DFT results

When CaRh₂P₂ in #139 is calculated with r2SCAN meta-GGA, the plasma frequency along the a axis is 2.4 eV and the plasma frequency ωp along c is 3.9 eV.
We ran r2SCAN meta-GGA on Cu₃Ag in #123 and found that its plasma frequency along the a axis is 8.8 eV and its plasma frequency ωp along c is 8.4 eV.
When Zr₂Al₃ in #43 is calculated with r2SCAN meta-GGA, the plasma frequency along the a axis is 3.0 eV, the ħω_p,b is 2.5 eV and the plasma frequency ωp along c is 3.9 eV.
We ran r2SCAN meta-GGA on ErNiAl₄ in #63 and found that its Drude plasma frequency is 4.5 eV, its rms Fermi velocity is 0.60 ×10⁶ m/s, its spin-summed Fermi-level DOS is 0.36 per eV per atom, its Eliashberg coupling constant λ is 0.34, its transport electron-phonon coupling constant is 0.35 and its energy below which phonons contribute 50% of the transport coupling constant λtr is 22 meV.
We ran r2SCAN meta-GGA on SrAg2Ge2 in I4/mmm and found that its Drude plasma frequency is 5.3 eV, its rms Fermi velocity is 0.89 ×10⁶ m/s, its spin-summed Fermi-level DOS is 0.30 per eV per atom, its Eliashberg coupling constant λ is 0.34, its transport electron-phonon coupling constant is 0.33 and its energy below which phonons contribute 50% of the transport coupling constant λtr is 13 meV.
When FeAl6 in Cmcm is calculated with r2SCAN meta-GGA, the plasma frequency along the a axis is 1.8 eV, the ħω_p,b is 4.1 eV and the plasma frequency ωp along c is 3.4 eV.
We ran r2SCAN meta-GGA on LaMg₆Zn₆ in #71 and found that its plasma frequency along the a axis is 6.1 eV, its ħω_p,b is 4.4 eV and its plasma frequency ωp along c is 3.8 eV.
When CaCu5-type SrCu₅ is calculated with r2SCAN meta-GGA, the Drude plasma frequency is 5.9 eV, the rms Fermi velocity is 0.67 ×10⁶ m/s, the logarithmic average phonon frequency ω_log is 14 meV, the root-mean-square phonon energy ħω_2 weighted by electron–phonon coupling is 16 meV, the EPC constant λ × second moment of the phonon energy ⟨ω²⟩ is 76 meV² and the phonon energy at which the cumulative electron-phonon coupling λ(ω) reaches half its total is 15 meV.
We ran r2SCAN meta-GGA on Sm₂Pd₂In in #127 and found that its Drude plasma frequency is 3.8 eV, its rms Fermi velocity is 0.47 ×10⁶ m/s, its spin-summed Fermi-level DOS is 0.57 per eV per atom, its Eliashberg coupling constant λ is 0.48, its transport electron-phonon coupling constant is 0.50 and its energy below which phonons contribute 50% of the transport coupling constant λtr is 9.6 meV.
We ran r2SCAN meta-GGA on Mo₅B₂P in #140 and found that its plasma frequency along the a axis is 5.0 eV and its plasma frequency ωp along c is 5.1 eV.
We ran r2SCAN meta-GGA on SrLa₂Ag₃ in #123 and found that its plasma frequency along the a axis is 4.7 eV and its plasma frequency ωp along c is 3.5 eV.
We ran r2SCAN meta-GGA on CuBe2 in Fd-3m and found that its Drude plasma frequency is 5.9 eV, its rms Fermi velocity is 0.92 ×10⁶ m/s, its logarithmic average phonon frequency ω_log is 39 meV, its root-mean-square phonon energy ħω_2 weighted by electron–phonon coupling is 51 meV, its EPC constant λ × second moment of the phonon energy ⟨ω²⟩ is 450 meV² and its phonon energy at which the cumulative electron-phonon coupling λ(ω) reaches half its total is 43 meV.